Within HSE06, vanadium at the hafnium position in monoclinic HfO2 (in its lowest form at each charge) (remark: the supercell may bias an open shell's anisotropy; not checked against measurements) is found to have a change in defect formation energy at -1.5% volumetric strain under hydrostatic deformation, charge state 0 of -113 meV, a change in defect formation energy at +1.5% volumetric strain under hydrostatic deformation, charge state 0 of 96 meV, a strain-induced shift in formation energy under -2% in-plane biaxial strain on (001), charge state q = 0 of -315 meV, a strain-induced shift in formation energy under +2% in-plane biaxial strain on (001), charge state q = 0 of 218 meV, a change in defect formation energy at -1% strain under uniaxial stress along [100], charge state 0 of -40 meV and a change in defect formation energy at +1% strain under uniaxial stress along [100], charge state 0 of 41 meV.
Within HSE06, fluorine at the arsenic position (F_As) in zinc-blende AsGa in F-43m (in its lowest form at each charge) is found to have a change in defect formation energy at -1.5% volumetric strain under hydrostatic deformation, charge state 0 of -91 meV, a change in defect formation energy at +1.5% volumetric strain under hydrostatic deformation, charge state 0 of 80 meV, a change in defect formation energy at -2% biaxial strain in the (001) plane, most favorable orientation, charge state 0 of -459 meV, a change in defect formation energy at +2% biaxial strain in the (001) plane, most favorable orientation, charge state 0 of -27 meV, a change in defect formation energy at -1% strain under uniaxial stress along [110] for charge state 0, most favorable orientation of -133 meV and a change in defect formation energy at +1% strain under uniaxial stress along [110] for charge state 0, most favorable orientation of -6 meV.
Within HSE06, zirconium at the aluminum position (Zr_Al) in alpha-Al2O3 in R-3c (in its lowest form at each charge) (remark: not checked against measurements) is found to have a change in defect formation energy at -1.5% volumetric strain under hydrostatic deformation, charge state +1, Fermi level at the VBM of 253 meV, a change in defect formation energy at +1.5% volumetric strain under hydrostatic deformation, charge state +1, Fermi level at the VBM of -246 meV, a formation enthalpy change of the defect in charge state +1 with -2% equibiaxial strain in the (001) plane, Fermi energy at the valence-band edge of 683 meV, a formation enthalpy change of the defect in charge state +1 with +2% equibiaxial strain in the (001) plane, Fermi energy at the valence-band edge of -425 meV, a strain-induced shift in formation energy for the lowest-energy defect orientation, uniaxial stress along [100], -1% strain, q = +1, EF = E_VBM of 116 meV and a strain-induced shift in formation energy for the lowest-energy defect orientation, uniaxial stress along [100], +1% strain, q = +1, EF = E_VBM of -78 meV.
Within PBEsol, substitutional iridium (Ir_Ag) in fcc Ag (remark: this method missed its lab check) is found to have a formation energy relative to the unstrained crystal at -1.5% hydrostatic volume strain of -39 meV, a formation energy relative to the unstrained crystal at +1.5% hydrostatic volume strain of 40 meV, a change in defect formation energy at -2% biaxial strain in the (111) plane of -25 meV, a change in defect formation energy at +2% biaxial strain in the (111) plane of 97 meV, a ΔEf at -1% strain under uniaxial stress along [100] of -2 meV and a ΔEf at +1% strain under uniaxial stress along [100] of 6 meV.
Within HSE06, arsenic at the silicon position adjacent to fluorine at the carbon position (As_Si–F_C) in 4H-CSi (in its lowest form at each charge) (remark: not checked against measurements) is found to have a change in defect formation energy at -1.5% volumetric strain under hydrostatic deformation, charge state +2, Fermi level at the VBM of 159 meV, a change in defect formation energy at +1.5% volumetric strain under hydrostatic deformation, charge state +2, Fermi level at the VBM of -159 meV, a formation enthalpy change of the defect in charge state +2 with +2% equibiaxial strain in the (001) plane, Fermi energy at the valence-band edge of -298 meV, a strain-induced shift in formation energy for the lowest-energy defect orientation, uniaxial stress along [100], -1% strain, q = +2, EF = E_VBM of 144 meV and a strain-induced shift in formation energy for the lowest-energy defect orientation, uniaxial stress along [100], +1% strain, q = +2, EF = E_VBM of -71 meV.
Within HSE06, beryllium at the silicon position (Be_Si) in alpha-quartz O2Si (in its lowest form at each charge) (remark: the supercell may bias an open shell's anisotropy; not checked against measurements) is found to have a change in defect formation energy at -1.5% volumetric strain under hydrostatic deformation, charge state -1, Fermi level at the VBM of 15 meV, a change in defect formation energy at +1.5% volumetric strain under hydrostatic deformation, charge state -1, Fermi level at the VBM of -22 meV, a formation enthalpy change of the defect in charge state -1 with -2% equibiaxial strain in the (001) plane, Fermi energy at the valence-band edge of 82 meV, a formation enthalpy change of the defect in charge state -1 with +2% equibiaxial strain in the (001) plane, Fermi energy at the valence-band edge of -127 meV, a strain-induced shift in formation energy for the lowest-energy defect orientation, uniaxial stress along [100], -1% strain, q = -1, EF = E_VBM of 2 meV and a strain-induced shift in formation energy for the lowest-energy defect orientation, uniaxial stress along [100], +1% strain, q = -1, EF = E_VBM of -54 meV.
Silicon at the lanthanum position adjacent to a vacant oxygen site (Si_La–Va_O) in hexagonal La2O3 in P-3m1 (in its lowest form at each charge) was studied in HSE06 (remark: the supercell may bias an open shell's anisotropy; not checked against measurements), where its change in defect formation energy at -1.5% volumetric strain under hydrostatic deformation, charge state +2, Fermi level at the VBM equals -1 meV, its change in defect formation energy at +1.5% volumetric strain under hydrostatic deformation, charge state +2, Fermi level at the VBM equals -21 meV, its formation enthalpy change of the defect in charge state +2 with -2% equibiaxial strain in the (001) plane, Fermi energy at the valence-band edge equals -444 meV, its formation enthalpy change of the defect in charge state +2 with +2% equibiaxial strain in the (001) plane, Fermi energy at the valence-band edge equals 438 meV, its strain-induced shift in formation energy for the lowest-energy defect orientation, uniaxial stress along [100], -1% strain, q = +2, EF = E_VBM equals 0 meV and its strain-induced shift in formation energy for the lowest-energy defect orientation, uniaxial stress along [100], +1% strain, q = +2, EF = E_VBM equals 6 meV.
Within HSE06, substitutional cadmium (Cd_C) in cubic diamond (C) (in its lowest form at each charge) is found to have a change in defect formation energy at -1.5% volumetric strain under hydrostatic deformation, charge state +1, Fermi level at the VBM of 652 meV, a change in defect formation energy at +1.5% volumetric strain under hydrostatic deformation, charge state +1, Fermi level at the VBM of -636 meV, a change in defect formation energy at -2% biaxial strain in the (001) plane, most favorable orientation, charge state +1, Fermi level at the VBM of 1663 meV, a change in defect formation energy at +2% biaxial strain in the (001) plane, most favorable orientation, charge state +1, Fermi level at the VBM of -1249 meV, a strain-induced shift in formation energy for the lowest-energy defect orientation, uniaxial stress along [110], -1% strain, q = +1, EF = E_VBM of 424 meV and a strain-induced shift in formation energy for the lowest-energy defect orientation, uniaxial stress along [110], +1% strain, q = +1, EF = E_VBM of -314 meV.
Sulfur at the nitrogen position (S_N) in β-N4Si3 (in its lowest form at each charge) was studied in HSE06 (remark: not checked against measurements), where its change in defect formation energy at -1.5% volumetric strain under hydrostatic deformation, charge state +1, Fermi level at the VBM equals 281 meV, its change in defect formation energy at +1.5% volumetric strain under hydrostatic deformation, charge state +1, Fermi level at the VBM equals -276 meV, its formation enthalpy change of the defect in charge state +1 with -2% equibiaxial strain in the (001) plane, Fermi energy at the valence-band edge equals 812 meV, its formation enthalpy change of the defect in charge state +1 with +2% equibiaxial strain in the (001) plane, Fermi energy at the valence-band edge equals -814 meV, its strain-induced shift in formation energy for the lowest-energy defect orientation, uniaxial stress along [100], -1% strain, q = +1, EF = E_VBM equals 118 meV and its strain-induced shift in formation energy for the lowest-energy defect orientation, uniaxial stress along [100], +1% strain, q = +1, EF = E_VBM equals -118 meV.
Within PBEsol, zinc at the tantalum position (Zn_Ta) in theta-NTa in P-6m2 (remark: not checked against measurements) is found to have a formation energy relative to the unstrained crystal at -1.5% hydrostatic volume strain of -20 meV, a formation energy relative to the unstrained crystal at +1.5% hydrostatic volume strain of 9 meV, a change in defect formation energy at -2% biaxial strain in the (001) plane of 32 meV, a change in defect formation energy at +2% biaxial strain in the (001) plane of -149 meV, a ΔEf at -1% strain under uniaxial stress along [100] of 19 meV and a ΔEf at +1% strain under uniaxial stress along [100] of -14 meV.
Ti on W's site in W in Im-3m was studied in PBEsol (remark: this method missed its lab check), where its formation energy relative to the unstrained crystal at -1.5% hydrostatic volume strain equals -24 meV, its formation energy relative to the unstrained crystal at +1.5% hydrostatic volume strain equals 17 meV, its change in defect formation energy at -2% biaxial strain in the (110) plane equals -56 meV, its change in defect formation energy at +2% biaxial strain in the (110) plane equals 7 meV, its ΔEf at -1% strain under uniaxial stress along [100] equals -8 meV and its ΔEf at +1% strain under uniaxial stress along [100] equals 5 meV.
A vacant oxygen site (Va_O) in HfO4Si in I41/amd (in its lowest form at each charge) was studied in HSE06 (remark: not checked against measurements), where its change in defect formation energy at -1.5% volumetric strain under hydrostatic deformation, charge state 0 equals -79 meV, its change in defect formation energy at +1.5% volumetric strain under hydrostatic deformation, charge state 0 equals 66 meV, its strain-induced shift in formation energy under -2% in-plane biaxial strain on (001), charge state q = 0 equals -143 meV, its strain-induced shift in formation energy under +2% in-plane biaxial strain on (001), charge state q = 0 equals 52 meV, its change in defect formation energy at -1% strain under uniaxial stress along [100] for charge state 0, most favorable orientation equals -35 meV and its change in defect formation energy at +1% strain under uniaxial stress along [100] for charge state 0, most favorable orientation equals 15 meV.
Li on Ga's site next to N on O's site in β-Ga2O3 in C2/m (in its lowest form at each charge) was studied in HSE06 (remark: the supercell may bias an open shell's anisotropy; not checked against measurements), where its change in defect formation energy at -1.5% volumetric strain under hydrostatic deformation, charge state +2, Fermi level at the VBM equals 69 meV, its change in defect formation energy at +1.5% volumetric strain under hydrostatic deformation, charge state +2, Fermi level at the VBM equals -84 meV, its formation enthalpy change of the defect in charge state +2 with -2% equibiaxial strain in the (001) plane, Fermi energy at the valence-band edge equals 211 meV, its formation enthalpy change of the defect in charge state +2 with +2% equibiaxial strain in the (001) plane, Fermi energy at the valence-band edge equals -172 meV, its formation energy change ΔE_form at the VBM for defect charge +2 (uniaxial stress ∥ [100], -1% strain) equals 56 meV and its formation energy change ΔE_form at the VBM for defect charge +2 (uniaxial stress ∥ [100], +1% strain) equals -63 meV.
Within HSE06, a nitrogen-vacancy complex (N_Si–Va_Si) in diamond cubic Si (in its lowest form at each charge) is found to have a change in defect formation energy at -1.5% volumetric strain under hydrostatic deformation, charge state 0 of -329 meV, a change in defect formation energy at +1.5% volumetric strain under hydrostatic deformation, charge state 0 of 297 meV, a change in defect formation energy at -2% biaxial strain in the (001) plane, most favorable orientation, charge state 0 of -822 meV, a change in defect formation energy at +2% biaxial strain in the (001) plane, most favorable orientation, charge state 0 of 352 meV, a change in defect formation energy at -1% strain under uniaxial stress along [110] for charge state 0, most favorable orientation of -334 meV and a change in defect formation energy at +1% strain under uniaxial stress along [110] for charge state 0, most favorable orientation of 10 meV.
Within HSE06, a gallium–oxygen divacancy (Va_Ga–Va_O) in GaInO4Zn in P2/m (with its cations ordered, in its lowest form at each charge) (remark: not checked against measurements) is found to have a change in defect formation energy at -1.5% volumetric strain under hydrostatic deformation, charge state -1, Fermi level at the VBM of 44 meV, a change in defect formation energy at +1.5% volumetric strain under hydrostatic deformation, charge state -1, Fermi level at the VBM of -76 meV, a formation enthalpy change of the defect in charge state -1 with -2% equibiaxial strain in the (001) plane, Fermi energy at the valence-band edge of 297 meV, a formation enthalpy change of the defect in charge state -1 with +2% equibiaxial strain in the (001) plane, Fermi energy at the valence-band edge of -394 meV, a formation energy change ΔE_form at the VBM for defect charge -1 (uniaxial stress ∥ [100], -1% strain) of 37 meV and a formation energy change ΔE_form at the VBM for defect charge -1 (uniaxial stress ∥ [100], +1% strain) of -45 meV.
Within HSE06, a native aluminum interstitial (Al_i) in 2H-AlN (in its lowest form at each charge) (remark: not checked against measurements) is found to have a change in defect formation energy at -1.5% volumetric strain under hydrostatic deformation, charge state +1, Fermi level at the VBM of 351 meV, a change in defect formation energy at +1.5% volumetric strain under hydrostatic deformation, charge state +1, Fermi level at the VBM of -343 meV, a formation enthalpy change of the defect in charge state +1 with -2% equibiaxial strain in the (001) plane, Fermi energy at the valence-band edge of -28 meV, a formation enthalpy change of the defect in charge state +1 with +2% equibiaxial strain in the (001) plane, Fermi energy at the valence-band edge of -56 meV, a strain-induced shift in formation energy for the lowest-energy defect orientation, uniaxial stress along [100], -1% strain, q = +1, EF = E_VBM of -32 meV and a strain-induced shift in formation energy for the lowest-energy defect orientation, uniaxial stress along [100], +1% strain, q = +1, EF = E_VBM of -58 meV.
Within HSE06, aluminum at the scandium position (Al_Sc) in bixbyite O3Sc2 (in its lowest form at each charge) (remark: the supercell may bias an open shell's anisotropy; not checked against measurements) is found to have a change in defect formation energy at -1.5% volumetric strain under hydrostatic deformation, charge state -1, Fermi level at the VBM of -96 meV, a change in defect formation energy at +1.5% volumetric strain under hydrostatic deformation, charge state -1, Fermi level at the VBM of 88 meV, a change in defect formation energy at -2% biaxial strain in the (001) plane, most favorable orientation, charge state -1, Fermi level at the VBM of -213 meV, a change in defect formation energy at +2% biaxial strain in the (001) plane, most favorable orientation, charge state -1, Fermi level at the VBM of 37 meV, a strain-induced shift in formation energy for the lowest-energy defect orientation, uniaxial stress along [110], -1% strain, q = -1, EF = E_VBM of -60 meV and a strain-induced shift in formation energy for the lowest-energy defect orientation, uniaxial stress along [110], +1% strain, q = -1, EF = E_VBM of -10 meV.
Within HSE06, a vacant phosphorus site adjacent to the hydrogen interstitial (Va_P–H_i) in cubic GaP (in its lowest form at each charge) (remark: not checked against measurements) is found to have a change in defect formation energy at -1.5% volumetric strain under hydrostatic deformation, charge state 0 of -107 meV, a change in defect formation energy at +1.5% volumetric strain under hydrostatic deformation, charge state 0 of 93 meV, a change in defect formation energy at -2% biaxial strain in the (001) plane, most favorable orientation, charge state 0 of -540 meV, a change in defect formation energy at +2% biaxial strain in the (001) plane, most favorable orientation, charge state 0 of -32 meV, a change in defect formation energy at -1% strain under uniaxial stress along [110] for charge state 0, most favorable orientation of -141 meV and a change in defect formation energy at +1% strain under uniaxial stress along [110] for charge state 0, most favorable orientation of -10 meV.
Within HSE06, nickel at the indium position (Ni_In) in bixbyite In2O3 in Ia-3 (in its lowest form at each charge) (remark: the supercell may bias an open shell's anisotropy; not checked against measurements) is found to have a change in defect formation energy at -1.5% volumetric strain under hydrostatic deformation, charge state -1, Fermi level at the VBM of -79 meV, a change in defect formation energy at +1.5% volumetric strain under hydrostatic deformation, charge state -1, Fermi level at the VBM of 71 meV, a change in defect formation energy at -2% biaxial strain in the (001) plane, most favorable orientation, charge state -1, Fermi level at the VBM of -152 meV, a change in defect formation energy at +2% biaxial strain in the (001) plane, most favorable orientation, charge state -1, Fermi level at the VBM of 59 meV, a strain-induced shift in formation energy for the lowest-energy defect orientation, uniaxial stress along [110], -1% strain, q = -1, EF = E_VBM of -28 meV and a strain-induced shift in formation energy for the lowest-energy defect orientation, uniaxial stress along [110], +1% strain, q = -1, EF = E_VBM of 10 meV.
Within HSE06, the fluorine interstitial adjacent to the hydrogen interstitial (F_i–H_i) in wurtzite GaN in P63mc (in its lowest form at each charge) (remark: not checked against measurements) is found to have a change in defect formation energy at -1.5% volumetric strain under hydrostatic deformation, charge state 0 of 239 meV, a change in defect formation energy at +1.5% volumetric strain under hydrostatic deformation, charge state 0 of -232 meV, a strain-induced shift in formation energy under -2% in-plane biaxial strain on (001), charge state q = 0 of 228 meV, a strain-induced shift in formation energy under +2% in-plane biaxial strain on (001), charge state q = 0 of -228 meV, a change in defect formation energy at -1% strain under uniaxial stress along [100] for charge state 0, most favorable orientation of 38 meV and a change in defect formation energy at +1% strain under uniaxial stress along [100] for charge state 0, most favorable orientation of -42 meV.
Manganese at the zirconium position (Mn_Zr) in B1 NZr was studied in PBEsol (remark: not checked against measurements), where its formation energy relative to the unstrained crystal at -1.5% hydrostatic volume strain equals -63 meV, its formation energy relative to the unstrained crystal at +1.5% hydrostatic volume strain equals 56 meV, its change in defect formation energy at -2% biaxial strain in the (001) plane equals -191 meV, its change in defect formation energy at +2% biaxial strain in the (001) plane equals 70 meV, its ΔEf at -1% strain under uniaxial stress along [100] equals -36 meV and its ΔEf at +1% strain under uniaxial stress along [100] equals 19 meV.
Within HSE06, Sc on B's site in BN in F-43m (in its lowest form at each charge) (remark: not checked against measurements) is found to have a change in defect formation energy at -1.5% volumetric strain under hydrostatic deformation, charge state 0 of 515 meV, a change in defect formation energy at +1.5% volumetric strain under hydrostatic deformation, charge state 0 of -503 meV, a strain-induced shift in formation energy under -2% in-plane biaxial strain on (001), charge state q = 0 of 1047 meV, a strain-induced shift in formation energy under +2% in-plane biaxial strain on (001), charge state q = 0 of -1065 meV, a change in defect formation energy at -1% strain under uniaxial stress along [110], charge state 0 of 257 meV and a change in defect formation energy at +1% strain under uniaxial stress along [110], charge state 0 of -276 meV.
Within PBEsol, a silicon-on-titanium antisite defect (Si_Ti) in C54 Si2Ti (remark: not checked against measurements) is found to have a formation energy relative to the unstrained crystal at -1.5% hydrostatic volume strain of -6 meV, a formation energy relative to the unstrained crystal at +1.5% hydrostatic volume strain of -5 meV, a change in defect formation energy at -2% biaxial strain in the (001) plane of -158 meV, a change in defect formation energy at +2% biaxial strain in the (001) plane of 58 meV, a ΔEf at -1% strain under uniaxial stress along [100] of -53 meV and a ΔEf at +1% strain under uniaxial stress along [100] of 35 meV.
Yttrium at the aluminum position (Y_Al) in L12 Al3Sc was studied in PBEsol (remark: not checked against measurements), where its formation energy relative to the unstrained crystal at -1.5% hydrostatic volume strain equals 166 meV, its formation energy relative to the unstrained crystal at +1.5% hydrostatic volume strain equals -163 meV, its strain-induced change in formation energy for the most favourable defect orientation, (001) biaxial strain of -2% equals 313 meV, its strain-induced change in formation energy for the most favourable defect orientation, (001) biaxial strain of +2% equals -380 meV, its formation enthalpy change with uniaxial loading along [100] to -1% strain, for the preferred defect orientation equals 60 meV and its formation enthalpy change with uniaxial loading along [100] to +1% strain, for the preferred defect orientation equals -77 meV.
Within PBEsol, phosphorus at the silicon position (P_Si) in fluorite-type CoSi2 (remark: not checked against measurements) is found to have a formation energy relative to the unstrained crystal at -1.5% hydrostatic volume strain of -22 meV, a formation energy relative to the unstrained crystal at +1.5% hydrostatic volume strain of 21 meV, a change in defect formation energy at -2% biaxial strain in the (001) plane of -26 meV, a change in defect formation energy at +2% biaxial strain in the (001) plane of 14 meV, a ΔEf at -1% strain under uniaxial stress along [100] of -4 meV and a ΔEf at +1% strain under uniaxial stress along [100] of 3 meV.
Within HSE06, Al on Ti's site next to interstitial H in anatase TiO2 in I41/amd (in its lowest form at each charge) (remark: not checked against measurements) is found to have a change in defect formation energy at -1.5% volumetric strain under hydrostatic deformation, charge state 0 of -32 meV, a change in defect formation energy at +1.5% volumetric strain under hydrostatic deformation, charge state 0 of 25 meV, a strain-induced shift in formation energy under -2% in-plane biaxial strain on (001), charge state q = 0 of -2 meV, a strain-induced shift in formation energy under +2% in-plane biaxial strain on (001), charge state q = 0 of -41 meV, a change in defect formation energy at -1% strain under uniaxial stress along [100] for charge state 0, most favorable orientation of -4 meV and a change in defect formation energy at +1% strain under uniaxial stress along [100] for charge state 0, most favorable orientation of -12 meV.
Within RPBE, substitutional silicon (Si_Co) in face-centered cubic Co (remark: this method missed its lab check) is found to have a formation energy relative to the unstrained crystal at -1.5% hydrostatic volume strain of -16 meV, a formation energy relative to the unstrained crystal at +1.5% hydrostatic volume strain of 16 meV, a change in defect formation energy at -2% biaxial strain in the (111) plane of -36 meV, a change in defect formation energy at +2% biaxial strain in the (111) plane of 28 meV, a ΔEf at -1% strain under uniaxial stress along [100] of -4 meV and a ΔEf at +1% strain under uniaxial stress along [100] of 2 meV.
Ir on Al's site in θ-CuAl2 in I4/mcm was studied in PBEsol (remark: not checked against measurements), where its formation energy relative to the unstrained crystal at -1.5% hydrostatic volume strain equals -57 meV, its formation energy relative to the unstrained crystal at +1.5% hydrostatic volume strain equals 57 meV, its change in defect formation energy at -2% biaxial strain in the (001) plane equals 17 meV, its change in defect formation energy at +2% biaxial strain in the (001) plane equals -120 meV, its ΔEf at -1% strain under uniaxial stress along [100] equals 2 meV and its ΔEf at +1% strain under uniaxial stress along [100] equals -19 meV.
Fluorine at the oxygen position adjacent to a vacant magnesium site (F_O–Va_Mg) in rock-salt MgO (in its lowest form at each charge) was studied in HSE06 (remark: not checked against measurements), where its change in defect formation energy at -1.5% volumetric strain under hydrostatic deformation, charge state -1, Fermi level at the VBM equals 38 meV, its change in defect formation energy at +1.5% volumetric strain under hydrostatic deformation, charge state -1, Fermi level at the VBM equals -44 meV, its change in defect formation energy at -2% biaxial strain in the (001) plane, most favorable orientation, charge state -1, Fermi level at the VBM equals -39 meV, its change in defect formation energy at +2% biaxial strain in the (001) plane, most favorable orientation, charge state -1, Fermi level at the VBM equals -178 meV, its strain-induced shift in formation energy for the lowest-energy defect orientation, uniaxial stress along [110], -1% strain, q = -1, EF = E_VBM equals -25 meV and its strain-induced shift in formation energy for the lowest-energy defect orientation, uniaxial stress along [110], +1% strain, q = -1, EF = E_VBM equals -79 meV.
Phosphorus at the nickel position (P_Ni) in B2 AlNi in Pm-3m was studied in PBEsol (remark: not checked against measurements), where its formation energy relative to the unstrained crystal at -1.5% hydrostatic volume strain equals 82 meV, its formation energy relative to the unstrained crystal at +1.5% hydrostatic volume strain equals -81 meV, its change in defect formation energy at -2% biaxial strain in the (001) plane equals 58 meV, its change in defect formation energy at +2% biaxial strain in the (001) plane equals -99 meV, its ΔEf at -1% strain under uniaxial stress along [100] equals 9 meV and its ΔEf at +1% strain under uniaxial stress along [100] equals -12 meV.
Within HSE06, fluorine at the oxygen position (F_O) in bixbyite O3Y2 (in its lowest form at each charge) (remark: not checked against measurements) is found to have a change in defect formation energy at -1.5% volumetric strain under hydrostatic deformation, charge state -1, Fermi level at the VBM of 86 meV, a change in defect formation energy at +1.5% volumetric strain under hydrostatic deformation, charge state -1, Fermi level at the VBM of -87 meV, a change in defect formation energy at -2% biaxial strain in the (001) plane, most favorable orientation, charge state -1, Fermi level at the VBM of 81 meV, a change in defect formation energy at +2% biaxial strain in the (001) plane, most favorable orientation, charge state -1, Fermi level at the VBM of -182 meV, a strain-induced shift in formation energy for the lowest-energy defect orientation, uniaxial stress along [110], -1% strain, q = -1, EF = E_VBM of 9 meV and a strain-induced shift in formation energy for the lowest-energy defect orientation, uniaxial stress along [110], +1% strain, q = -1, EF = E_VBM of -38 meV.
Within HSE06, interstitial vanadium (V, which isn't a vacancy) in zinc-blende SiGe in F-43m (an ordered alloy, in its lowest form at each charge) (remark: not checked against measurements) is found to have a change in defect formation energy at -1.5% volumetric strain under hydrostatic deformation, charge state +2, Fermi level at the VBM of 87 meV, a change in defect formation energy at +1.5% volumetric strain under hydrostatic deformation, charge state +2, Fermi level at the VBM of -83 meV, a change in defect formation energy at -2% biaxial strain in the (001) plane, most favorable orientation, charge state +2, Fermi level at the VBM of 350 meV, a change in defect formation energy at +2% biaxial strain in the (001) plane, most favorable orientation, charge state +2, Fermi level at the VBM of 206 meV, a strain-induced shift in formation energy for the lowest-energy defect orientation, uniaxial stress along [110], -1% strain, q = +2, EF = E_VBM of 178 meV and a strain-induced shift in formation energy for the lowest-energy defect orientation, uniaxial stress along [110], +1% strain, q = +2, EF = E_VBM of 48 meV.